{"formula": "Ti6O2N", "sg": "P42/mnm", "xc": "HSE12s", "density of states within about 0.4 eV of the Fermi level [states/eV per atom]": 0.423}
{"formula": "Cr2O3", "sg": "Immm", "case": "(010) face, 3.9 Å film", "xc": "DFT-PBEsol", "remark": "not the ground state", "largest spin moment on one atom [μB]": 2.835}
{"formula": "IrP2", "sg": "P21/c", "case": "Ru replacing Ir (Ru_{Ir}), 1 in 12", "xc": "DFT-HSE06", "substitution energy [eV]": 1.2}
{"formula": "Ni2CuTi5", "sg": "I4/mmm", "xc": "EAM (force field)", "remark": "doubtful: the cell and its end members may not have kept one structure", "energy of mixing from Ti5Ni3 and Ti5Cu3 in the Im-3m structure [meV/atom]": 0.467}
{"formula": "Ni3Co", "sg": "Imm2", "xc": "DFT-r2SCAN", "formation energy [eV/atom]": 0.0}
{"formula": "Ga6NP3As2", "sg": "P1", "case": "neutral N-on-P antisite (N_{P}) (site 2 of 3), 24-atom cell, from the pure elements", "xc": "N12", "remark": "doubtful: it includes the strain energy of another functional's geometry", "formation energy [eV]": 1.6}
{"formula": "MnScCsBr6", "sg": "P312", "case": "(11-20) face, 3.4 Å film", "xc": "DFT-HSE06", "largest spin moment on one atom [μB]": 4.527}
{"formula": "SnSiGe2", "sg": "Imm2", "case": "(110) surface, 3.9 Å film, hydrogen-capped", "xc": "DFT-HSE06", "electron affinity [eV]": 2.5}
{"formula": "ZnCuAuHf", "sg": "F-43m", "xc": "DFT-r2SCAN", "formation energy [eV/atom]": -0.3}
{"formula": "BiCa2S", "sg": "R-3m", "xc": "DFT-r2SCAN", "density of states within about 0.2 eV of the Fermi level [states/eV per atom]": 0.322, "mean Fermi velocity [10⁵ m/s]": 6.161}
{"formula": "ordered Cd0.6Hg0.4Se0.2Te0.8", "sg": "R3m", "case": "(11-20) face, 6.8 Å film", "xc": "DFT-r2SCAN", "surface energy [J/m2]": 0.2}
{"formula": "Al3CuZr3Si2", "sg": "P-62m", "case": "(10-10) face, 11.6 Å film", "xc": "DFT-r2SCAN", "surface energy [J/m2]": 1.8}
{"formula": "Ti4Pb3SrO12", "sg": "Amm2", "case": "In replacing Pb (In_{Pb}) (site 1 of 3), 1 in 6", "xc": "r2SCAN+rVV10", "remark": "doubtful: it relaxed to a cell whose proportions differ from the given one's by over 8%", "net spin moment of the cell [μB]": 1, "largest spin moment on one atom [μB]": 0.259}
{"formula": "InGaB2P4", "sg": "Amm2", "case": "neutral Ga interstitial, 32-atom cell, from the pure elements", "xc": "DFT-PBEsol", "formation energy [eV]": 2.8}
{"formula": "ordered Hg0.5Zn0.5S0.25Te0.75", "sg": "Cm", "case": "Al replacing Zn (Al_{Zn}) (next to 4 Te), 1 in 8", "xc": "MACE-MPA-0 (machine-learned potential)", "substitution energy [eV]": 0.1}
{"formula": "CoMg4", "sg": "C2/c", "xc": "DFT-PBEsol", "lattice constant a [Å]": 7.872, "lattice constant b [Å]": 12.58, "lattice constant c [Å]": 5.101}
{"formula": "Pd5Fe3", "sg": "Cmmm", "xc": "LAK", "calculated band gap [eV]": 0.0}
{"formula": "AlZnAgSc", "sg": "F-43m", "case": "(110) face, 6.8 Å film", "xc": "SevenNet-0 (machine-learned potential)", "surface energy [J/m2]": 1.0}
{"formula": "CrLaF6", "sg": "Fm-3m", "xc": "RS-DDH", "largest spin moment on one atom [μB]": 2.595}
{"formula": "ordered Mg0.5Cd0.5O", "sg": "Pmmn", "case": "(010) face, 9.0 Å film", "xc": "DFT-r2SCAN", "calculated band gap [eV]": 1.9}
{"formula": "MgAs2", "sg": "I4122", "case": "Ca replacing Mg (Ca_{Mg}), 1 in 8", "xc": "DFT-r2SCAN", "lattice constant a [Å]": 8.023, "lattice constant c [Å]": 4.647, "mean distance from the doped site to its 4 nearest neighbours [Å]": 2.880, "change in volume per atom [%]": 2.952}
{"formula": "InNbZr2", "case": "(110) film, about 12 Å thick, with Pb for the outermost In", "xc": "DFT-PBEsol", "density of states within about 0.2 eV of the Fermi level [states/eV per atom]": 1.197}
{"formula": "Re3Ta3S11Cl", "sg": "P1", "case": "close pair", "xc": "rMS-RPBEl", "remark": "doubtful: it includes the strain energy of another functional's geometry", "interaction energy of the pair (negative for attraction) [eV]": 0.830}
{"formula": "AgAuYMg", "case": "(110) film, about 7 Å thick, with In for the outermost Ag", "xc": "DFT-HSE06", "density of states within about 0.2 eV of the Fermi level [states/eV per atom]": 0.472}